DFT results

[r2SCAN+rVV10] Pnma PtSi(101) on I-42d CuInSe2(101): smallest cross-interface atomic separation = 2.30 Å, dipole potential step across the interface = 0.24 eV
[r2SCAN with hybrid band edges] 4H-SiC–amorphous Zn0.9Al0.1O1.05 interface (remark: a learned potential made the glass): hole injection barrier = 1.939 eV
[DFT-r2SCAN] Sc in place of Ga at the interface of InAs on GaSb(001), 1.33×10¹⁴ per cm²: energy difference ΔE (Ga site in the bulk-like region of GaSb minus main interfacial site) = 0.08 eV, energy on the Ga site in the eighth atomic layer of GaSb relative to the main interface site = 0.08 eV, energy to move the impurity from the main interface site to the Ga site in the fourth atomic layer of GaSb = 0.09 eV, energy change on moving the impurity from the main interface site to the Ga site in the second atomic layer of GaSb = 0.00 eV
[r2SCAN+rVV10] tetragonal Y2BiO2 (103)/rhombohedral KYS2 (10-14) stack (remark: this method failed a lab check: work of separation): separation work = 1.16 J m-2